monoclinic CsCoO2 [C2/c] was studied in r2SCAN, where its net magnetic moment μ equals 0.00 μB per atom.